TPSS predicts that AgNb$_{2}$C (space group P6$_{3}$/mmc, No. 194) has a volume of 15.3 Å³ per atom.
WC predicts that CdCaO$_{2}$ (space group P3$_{1}$21, No. 152) has a volume of 16.1 Å³ per atom.